DFT results

Q: What does PBEsol + Boltzmann transport with a constant relaxation time give for NbNiGe (Pnma) (r2SCAN structure, axes b < a < c) (remark: the same calculation in r2SCAN missed its lab check on Hall coefficients for a constant mean free path; so anisotropic that a polycrystal's value can lie far from the mean)?
A: The ordinary RH (B ∥ a, B → 0, 295 K) is -0.634 ×10⁻¹⁰ m³/C, the weak-field ordinary Hall coefficient at 295 K with the magnetic field along the b axis is 0.753 ×10⁻¹⁰ m³/C, the 295 K low-field ordinary Hall coefficient (B along c, electrons negative, holes positive) is -4.09 ×10⁻¹⁰ m³/C and the direction-averaged initial slope dρ_H/dB of the ordinary Hall resistivity at 295 K (negative if electron-like) is -1.32 ×10⁻¹⁰ m³/C.

Task: estimate the LAK + Boltzmann transport with a constant relaxation time result for delta-Ga (R-3m) (r2SCAN structure) (remark: the same calculation in r2SCAN missed its lab check on Hall coefficients for a constant mean free path; the mean Hall coefficient's sign depends on the scattering that is assumed).
Answer: ordinary RH (B ∥ a, B → 0, 295 K) 0.190 ×10⁻¹⁰ m³/C, 295 K low-field ordinary Hall coefficient (B along c, electrons negative, holes positive) 1.68 ×10⁻¹⁰ m³/C and direction-averaged initial slope dρ_H/dB of the ordinary Hall resistivity at 295 K (negative if electron-like) 0.688 ×10⁻¹⁰ m³/C